First-principles data

| crystal | space group | theory | result |
|---|---|---|---|
| CuNbO3 | #167 | DFT-r2SCAN | mh* (ab plane) 2.9 m0; hole effective mass along [001] 4.2 m0 |
| Ca2CmO4 | #55 | DFT-r2SCAN | a-axis hole effective mass 1.8 m0; hole effective mass along [001] 2.2 m0 |
| Ca2TiNbO6 | #11 | r2SCAN+U | a-axis hole effective mass 1.8 m0; b-axis hole mass mh,b 15 m0 |
| Sr7H12Cl2 | #174 | DFT-r2SCAN | mh* (ab plane) 24 m0; hole effective mass along [001] 1.7 m0 |